| Compound | Case | Theory | Remark | Result |
|---|---|---|---|---|
| O dangling bond (backed by one Si) with added OH near the interface of SiO2 on Si(001) (model 2) | 3.8 Å from interface 2 on the amorphous SiO2 side | HISS | one site in one model; shallow levels aren't counted; a lower structure may be missing | charge state stable for all Fermi levels in the Si band gap 0.00 e |
| amorphous indium gallium zinc oxide with an atomic ratio of In:Ga:Zn = 3:1:1 | O atom (neighbours In at 2.12 Å (which has 4 O), In at 2.13 Å (4 O), In at 2.28 Å (6 O), In at 2.40 Å (6 O); 2.31 Å from the defect) at an O vacancy (charge +2; the missing O was bonded to 2 In and 2 Zn; nearest metals Zn at 2.1 Å, In at 2.2 Å, In at 2.4 Å, Zn at 3.1 Å and In at 3.8 Å) | HSE06 on r2SCAN geometries | such values missed their lab check; a learned potential made the glass | C_Q(¹⁷O) 2.83 MHz; EFG asymmetry parameter η 0.20 |
| amorphous SiOCN (hydrogen content 11 at.%, cell composition Si40O40N18C10H14) | reaction Si-O + HBr → Si-Br + H-O of one molecule with one Si-O bond, TS, one typical site with d(Si–O) = 1.64 Å and ∠Si–O–Si = 120° before reaction, attacked Si bound to 2 O + 2 C, leaving O to 2 Si | r2SCAN+rVV10 | the glass is a bond-switching model; a higher saddle may lie on the way | separation between the Si under attack and the departing O 2.29 Å; Si(attacked)–Br(molecule) distance 2.44 Å; separation of the migrating hydrogen from the molecule-derived bromine 2.15 Å; distance between the leaving O and the transferred H 0.98 Å |
| O-site F in amorphous In-Zn mixed oxide ([In]:[Zn] = 1:2) | at an O site originally bonded to Zn at 1.95 Å, In at 2.15 Å, In at 2.23 Å, Zn at 2.46 Å, In at 2.48 Å | HSE06 (relaxed in HSE06) | a learned potential made the glass; not checked against measurements; one site in one model | Fermi level, counted upwards from the conduction band minimum, at which the ion takes two electrons and parts into a neutral O vacancy and a distant ion (charge +1) 1.20 eV |